Computed values

## tetragonal CaSeO4 (space group I4_1/a)
HSE06 results
energy of formation: -1.72 eV per atom
expt.: CaSeO4 (phase not stated): formation enthalpy -1120 kJ/mol

## hexagonal HfNbCS (space group P-6m2)
r²SCAN+rVV10 results
remark: doubtful: it includes the strain energy of another functional's geometry
energy of formation: -1.31 eV per atom

## rhombohedral CdTiO3 (space group R3c)
PBEsol results
energy of formation: -2.30 eV per atom
expt.: CdTiO3 (phase not stated): formation enthalpy -1231.8 kJ/mol (298 K)

## monoclinic NiSnBiSb (space group Pm), 1/1 superlattice
WC results
remark: doubtful: it includes the strain energy of another functional's geometry
energy of formation: 0.21 eV per atom

## orthorhombic FeRuAlP (space group Pmm2), 2/2 superlattice
r²SCAN results
remark: doubtful
energy of formation: -0.24 eV per atom

## tetragonal CdPbAsP (space group P-4), 2/2 superlattice
SG4 results
energy of formation: 0.15 eV per atom

## Ag2ZnCdInGa (space group Pm), 1 + 1 superlattice
HSE06 results
energy of formation: 0.02 eV per atom

## tetragonal ScCu2Ag2Sn (space group P-4m2), 2/2 superlattice
PBEsol results
energy of formation: -0.15 eV per atom

## monoclinic Pb3SnS2Te2 (space group Cm)
TM results
remark: doubtful: it includes the strain energy of another functional's geometry
energy of formation: -0.43 eV per atom

## tetragonal CrRu5 (space group P4/mmm)
PBEsol results
energy of formation: 0.13 eV per atom

## tetragonal PtAlIn (space group P4/nmm), 1/1 superlattice
PBEsol results
energy of formation: -0.67 eV per atom

## tetragonal BaSrGa6Al2 (space group P4mm), 1/1 superlattice
MACE-MPA-0 (machine-learned potential) results
energy of formation: -0.39 eV per atom

## rhombohedral In2Se (space group R-3m)
BEEF-vdW results
remark: doubtful: it includes the strain energy of another functional's geometry
energy of formation: -0.30 eV per atom

## orthorhombic Au3GaTe2Se2 (space group Fmm2), 1/1 superlattice
PBEsol results
energy of formation: -0.08 eV per atom

## hexagonal WAl5 (space group P6_322)
AM05 results
remark: doubtful: it includes the strain energy of another functional's geometry
energy of formation: -0.16 eV per atom

## tetragonal YScAu2Cd2 (space group P4/mmm), 1/1 superlattice
PET-OMat-S (machine-learned potential) results
energy of formation: -0.55 eV per atom